## pristine TiN(100), reaction SiH3(NSi2H6) → SiH2(NSi2H6)* + H* at a full inhibitor layer of butanethiol (bound by BuSH → C4H9S* + ½ H2; 5.6 per nm²), less one molecule per cell,, in-plane cell area 1.78 nm², pressure of the gas 10 Pa
transition-state theory on rev-vdW-DF2//r2SCAN+rVV10 results
remark: not checked against measurements; the reference layer relaxed to a lower form; with estimated vibrations
log10 of the reverse rate constant in s⁻¹ (250 °C): 3.4
log10 of the reaction probability per collision (250 °C): -19.8